Simulation summary

Task: estimate the vdW-DF2 result for MgMnO3 (Cmcm, #63) (remark: not the ground state; doubtful: it includes the strain energy of another functional's geometry).
Answer: E_f -2.33 eV/atom

Task: estimate the GGA-PBEsol result for Ta5Sn (Cmmm, #65).
Answer: E_f -0.04 eV/atom

Q: What does rVV10 give for alpha-krypton difluoride?
A: The E_f is -0.18 eV/atom.
In the lab, KrF2 (solid) shows a formation enthalpy of 20 kJ/mol (298 K).

Q: What does rVV10 give for Ti3S4Te2 (C2/m, #12)?
A: The E_f is -1.16 eV/atom.

Q: What does HSE give for Ag2AlGaS4 (I-42m)?
A: The E_f is -0.73 eV/atom.

Task: estimate the PET-OMAD-S (machine-learned potential) result for In5Sn2 (C2/m, #12).
Answer: E_f 0.00 eV/atom

Task: estimate the mBEEF result for LaAuZn2Si (Imm2, #44) (remark: doubtful: it includes the strain energy of another functional's geometry).
Answer: E_f -0.60 eV/atom

Task: estimate the HSE result for Rb2InBiI6 (Fm-3m, #225).
Answer: E_f -1.02 eV/atom

Task: estimate the GGA-PBEsol result for TaMnNiRh (I-4m2, #119).
Answer: E_f -0.29 eV/atom

Task: estimate the PET-MAD-S 1.6 (machine-learned potential) result for NbInF3 (Pm-3m).
Answer: E_f -1.89 eV/atom

Task: estimate the GGA-PBEsol result for Sr2SnTe3 (P-3m1, #164).
Answer: E_f -1.22 eV/atom

Q: What does r²SCAN give for Ni3Au2AgIn2 (Amm2)?
A: The E_f is 0.01 eV/atom.